Task: estimate the r2SCAN+D3(BJ) result for TiSe2 (P63mc, hexagonal) (biaxial ε∥ = +1.6%, (0001) plane).
Answer: strain along the (0001) plane normal -1.001 %